Computed values

## tetragonal Ba₂S [P4/nmm, #129], P_S center, 1 in 8
r2SCAN results
mean density of states in a window of roughly ±0.4 eV centred on EF: 0.723 states/eV per atom

## trigonal Pd₂PtCo₃ [P3m1, #156], Zn_Pd center (site 1 of 2), 25% Zn
HSE06 results
remark: doubtful: the cells may be in different spin or electronic states, so their differences needn't come from the stated change
mean density of states in a window of roughly ±0.4 eV centred on EF: 0.396 states/eV per atom
spin polarisation of the electronic states near the Fermi level: -32.95 %
net spin magnetisation per cell: 14.45 μB
max. atomic spin moment ms: 2.399 μB